Computed values

Task: estimate the HSE06 hybrid DFT result for Pb2TiO4 in I4/mmm (lattice fixed to that of Ca2TiO4).
Answer: calculated band gap 1.98 eV